Calculated properties

gaseous HfCl3(OMe) by PBE0-D3(BJ) -> Hf-L bond length (L bound through Cl) 2.326 Å, Hf-L bond length (L bound through O) 1.860 Å, intrinsic atomic orbital charge on the central Hf 1.33 e, Q_Bader of the central Hf 2.50 e